With r²SCAN, we obtain for a Zn atom (bonded to 4 O at 1.91 to 2.08 Å) in amorphous In-Zn oxide (In:Zn = 2:1) (defect-free, quenched sample 2) (remark: such values missed their lab check; a learned potential made the glass; the sign means little, as η is near 1) a C_Q (e²qQ/h) of ⁶⁷Zn of 15.6 MHz and a quadrupolar asymmetry parameter ηQ of 0.99.
With r²SCAN, we obtain for a Zn atom (bonded to 4 O at 1.98 to 2.01 Å) in amorphous oxide with a metal composition of In:Ga:Zn = 3:1:2 (defect-free, melt-quenched sample 2) (remark: such values missed their lab check; a learned potential made the glass) a C_Q (e²qQ/h) of ⁶⁷Zn of -15.5 MHz and a quadrupolar asymmetry parameter ηQ of 0.16.
Calculations on a Zn atom (bonded to 5 O; to 4 O without the defect; 2.60 Å from the defect) at interstitial H (charge -1; as a hydroxyl; nearest metals Zn at 2.6 Å, Zn at 2.6 Å, In at 2.7 Å, Ga at 2.8 Å and Ga at 3.1 Å) in amorphous InGaZnO4 of low density (4.75 g/cm³) with HSE06 on r²SCAN geometries (remark: such values missed their lab check; a learned potential made the glass; metals trap two of the electrons, and in HSE06 such forms are almost never as stable as charge +1) yield a C_Q (e²qQ/h) of ⁶⁷Zn of 21.7 MHz.
Calculations on a Zn atom (bonded to 5 O; 3.77 Å from the defect) at interstitial H (charge -1; as a hydroxyl; nearest metals Zn at 2.5 Å, Zn at 2.5 Å, Zn at 2.5 Å, Zn at 2.6 Å and Zn at 3.1 Å) in amorphous oxide with a metal composition of In:Ga:Zn = 1:1:4 with r²SCAN (remark: such values missed their lab check; a learned potential made the glass; metals trap two of the electrons, and in HSE06 such forms are almost never as stable as charge +1) yield a C_Q (e²qQ/h) of ⁶⁷Zn of 17.2 MHz and a quadrupolar asymmetry parameter ηQ of 0.33.
Calculations on a Zn atom (bonded to 5 O at 1.92 to 2.49 Å) in amorphous oxide with a metal composition of In:Ga:Zn = 1:3:6 (defect-free, melt-quenched sample 2) with r²SCAN with semicore states (remark: such values missed their lab check; a learned potential made the glass) yield a C_Q (e²qQ/h) of ⁶⁷Zn of 20.9 MHz.
With LAK on r²SCAN geometries, we obtain for a Zn atom (bonded to 4 O; 3.77 Å from the defect) at interstitial H (charge -1; as a hydroxyl; nearest metals Ga at 2.4 Å, Zn at 2.5 Å, Zn at 2.5 Å, Zn at 2.6 Å and Zn at 3.0 Å) in amorphous Ga-Zn oxide (Ga:Zn = 1:5) (remark: such values missed their lab check; a learned potential made the glass; it may ionize in a larger cell; metals trap two of the electrons, and in HSE06 such forms are almost never as stable as charge +1; includes a lasting rearrangement of the glass) a C_Q (e²qQ/h) of ⁶⁷Zn of -20.1 MHz.
Calculations on a Zn atom (bonded to 5 O; 2.83 Å from the defect) at interstitial H (charge -1; as H on metal; nearest metals Zn at 1.7 Å, Zn at 1.9 Å, Zn at 2.3 Å, Zn at 2.8 Å and Zn at 3.0 Å) in amorphous Ga-Zn-O with Ga:Zn = 1:1 with HSE06 on r²SCAN geometries (remark: such values missed their lab check; a learned potential made the glass; usually not the lowest form at this charge; includes a lasting rearrangement of the glass) yield a C_Q (e²qQ/h) of ⁶⁷Zn of 13.6 MHz.
With HSE06 on r²SCAN geometries, we obtain for a Zn atom (bonded to 5 O; 3.53 Å from the defect) at an O vacancy (charge 0; the missing O was bonded to 1 In, 1 Ga and 2 Zn; nearest metals Zn at 1.7 Å, In at 1.7 Å, Ga at 2.0 Å, Zn at 2.4 Å and Zn at 3.5 Å) in amorphous oxide with a metal composition of In:Ga:Zn = 2:1:3 (remark: such values missed their lab check; a learned potential made the glass; it may ionize in a larger cell; includes a lasting rearrangement of the glass; the sign means little, as η is near 1) a C_Q (e²qQ/h) of ⁶⁷Zn of -11.2 MHz.
Calculations on a Zn atom (bonded to 4 O at 1.90 to 2.10 Å) in amorphous In-Zn-O with In:Zn = 1:2 (defect-free, melt-quenched sample 2) with r²SCAN (remark: such values missed their lab check; a learned potential made the glass) yield a C_Q (e²qQ/h) of ⁶⁷Zn of -17.8 MHz and a quadrupolar asymmetry parameter ηQ of 0.84.
With HSE06 on r²SCAN geometries, we obtain for a Zn atom (bonded to 4 O at 1.90 to 2.05 Å) in amorphous oxide with a metal composition of In:Ga:Zn = 2:1:1 (defect-free, melt-quenched sample 2) (remark: such values missed their lab check; a learned potential made the glass; the sign means little, as η is near 1) a C_Q (e²qQ/h) of ⁶⁷Zn of -16.4 MHz.
Calculations on a Zn atom (bonded to 4 O at 1.94 to 2.08 Å) in amorphous In-Zn-O with In:Zn = 1:5 (defect-free, melt-quenched sample 1) with LAK on r²SCAN geometries (remark: such values missed their lab check; a learned potential made the glass) yield a C_Q (e²qQ/h) of ⁶⁷Zn of -18.3 MHz.
With HSE06 on r²SCAN geometries, we obtain for a Zn atom (bonded to 4 O; 2.52 Å from the defect) at interstitial H (charge -1; as a hydroxyl; nearest metals Ga at 2.4 Å, Zn at 2.5 Å, Zn at 2.5 Å, Zn at 2.6 Å and Zn at 3.0 Å) in amorphous Ga-Zn-O with Ga:Zn = 1:2 (remark: such values missed their lab check; a learned potential made the glass; it may ionize in a larger cell; metals trap two of the electrons, and in HSE06 such forms are almost never as stable as charge +1) a C_Q (e²qQ/h) of ⁶⁷Zn of -15.8 MHz.